At the r2SCAN+rVV10 level, an uncharged 180° domain wall in an SnS-type monolayer of Sn2STe (Sn and S above, Sn and Te below) (started on a row with an upper metal, two walls per 10 cells) (remark: not checked against measurements; the wall may be at a saddle, and functionals differ widely) shows a domain wall energy (negative if stripe domains are favored) of 72.15 meV/Å, a width of the domain wall from the steepest gradient between rows of 7.3 Å and a maximum polar displacement between domain walls normalized to the single-domain value of 1.09. At the PBEsol level, 1L SnGeS2 (SnS-type, Ge/S upper sublayer, Sn/S lower sublayer) with a neutral 180° domain wall (initial wall position between rows, 6-cell supercell containing two walls) (remark: not checked against measurements; the wall may be at a saddle, and functionals differ widely) shows a domain wall energy (negative if stripe domains are favored) of 42.92 meV/Å and a maximum polar displacement between domain walls normalized to the single-domain value of 0.97.